{"formula": "Si4O5N2 on (001) silicon", "case": "Si atom (bonded to 4 Si at 2.35 to 2.37 Å; 8.9 Å into the Si from the interface) in a stack", "xc": "PBEsol ΔSCF on HSE06 geometries", "remark": "atoms' shifts narrowly missed their lab check; one small model of the interface; the frozen core made Si's shifts 12% too large in test molecules", "silicon 2p binding energy minus its average over the interior of the Si layer [eV]": -0.02, "initial-state component of the Si 2p chemical shift from the mean peak position inside the silicon [eV]": -0.02, "final-state term of ΔE_B(Si 2p) relative to the mean line in the Si interior [eV]": 0.00}
{"formula": "reaction Ta(N(CH3)2)5(g) + 3/2 [AlCl3]2(g) + 2 H2(g) → Al3Ta(s) + 5 CH3NCH2(g) + 9 HCl(g)", "xc": "optB88-vdW//rev-vdW-DF2", "remark": "this method missed its lab check, putting depositions too far uphill", "ΔE_elec of reaction [eV]": 17.72, "Gibbs free energy of reaction at 200 °C and 1 bar partial pressure of each gas [eV]": 9.95, "Gibbs free energy of reaction at 300 °C and 1 bar partial pressure of each gas [eV]": 8.52, "Gibbs free energy of reaction at 400 °C and 1 bar partial pressure of each gas [eV]": 7.09}
{"formula": "unsupported 6-cation-layer (001) slab cleaved from ferroelectric o-ZrO2 (Pca21)", "case": "polar axis along c, under +1.5% biaxial strain, 1 OH⁻ adsorbed on the positive surface and 1 H⁺ on the negative surface per 27 Å² cell", "xc": "r²SCAN+rVV10", "remark": "not checked against measurements", "in-plane stress σ along the 5.14 Å cell vector (bulk reference at the same strain, + tensile, − compressive) [GPa]": 6.47, "in-plane stress perpendicular to the 5.14 Å cell edge in the bulk crystal at the same strain (tensile positive) [GPa]": 6.05, "magnitude of the in-plane shearing stress parallel to the cell's 5.14 Å side in a bulk crystal under identical strain [GPa]": 0.02, "in-plane surface stress τ in the direction of the 5.14 Å cell vector (positive in tension) [N/m]": 1.53, "surface stress τ transverse to the 5.14 Å unit-cell edge (τ > 0 tensile) [N/m]": -0.27, "magnitude of the shear component of the surface stress along the 5.14 Å axis [N/m]": 2.30}
{"formula": "c-Si", "case": "substitutional Co atom (Co_Si), charge -1, spin 1, about Cs symmetry, nucleus: Co with 4 Si at 2.31 to 2.33 Å, part of the defect and with the most spin", "xc": "HSE06", "remark": "transition-metal guests' couplings missed their lab check; the orbital term is left out, and may be large", "A_iso(⁵⁹Co) [MHz]": -73.0, "⁵⁹Co anisotropic HFCC T (A_∥ = a_iso + 2T) [MHz]": -29.8}